Computed values

Within r2SCANh, rhombohedral lanthanum gallate ([0001], [1$\bar{1}$00] shear strain component = +5.4%) is found to have a computed minimum direct band gap of 5.401 eV. In the lab, unstrained LaGaO3 (orthorhombic perovskite, Pnma) shows a band gap of 4.4 eV.
Within HSE06, tetragonal SnGe$_{2}$SiSe$_{8}$ [#81] ((100)-plane biaxial strain: +1%) is found to have a computed minimum direct band gap of 2.724 eV, an elastic strain energy of 0.724 meV per atom and an average in-plane stress (σ$_{xx}$ + σ$_{yy}$)/2 (tensile > 0) of 0.441 GPa.
Within HSE06+D3(BJ), C10H4F3NO2S [P21/c] (at 2 GPa) is found to have a computed minimum direct band gap of 3.760 eV.
Within r2SCANh, trigonal Sn$_{2}$ZrHf$_{2}$Se$_{10}$ [#164] is found to have a computed minimum direct band gap of 1.879 eV.
orthorhombic HgCd$_{3}$S$_{4}$ [#25] was studied in GW (G₀W₀@HSE06), where its computed minimum direct band gap equals 1.824 eV.
Within HSE06, AgAlSe2 [I4/mcm] (on the lattice of NaAlSe2) (remark: doubtful) is found to have a computed minimum direct band gap of 1.402 eV. Experimentally, unstrained AgAlSe2 (chalcopyrite, I-42d) has a band gap of 2.55 eV.
orthorhombic TiLaNO$_{2}$ [#24] ((001)-plane biaxial strain: +3%) was studied in PBE0, where its computed minimum direct band gap equals 3.037 eV.
Within evGW@r2SCAN, MgCdZn4O6 [P3] (+3% biaxial strain in the (0001) plane, other dimensions held) is found to have a computed minimum direct band gap of 3.067 eV.
Within HSE06+D3(BJ), monoclinic Sn$_{2}$S$_{3}$Se [#12] ((001)-plane biaxial strain: -1%) is found to have a computed minimum direct band gap of 1.546 eV.
HfZrO4 [P-4m2] (+2.4% biaxial strain in the (001) plane, other dimensions held) was studied in HSE06@PBE, where its computed minimum direct band gap equals 5.989 eV.
Within LDA, monoclinic ditellurium iodide [#12] ([001], [010] shear strain component = +2.25%) is found to have a computed minimum direct band gap of 0.641 eV.
Li2AgAsSeS3 [Cm] (-2.4% biaxial strain in the (100) plane) was studied in HSE06, where its computed minimum direct band gap equals 2.771 eV, its elastic strain energy equals 6.100 meV per atom and its average in-plane stress (σ$_{xx}$ + σ$_{yy}$)/2 (tensile > 0) equals -1.813 GPa.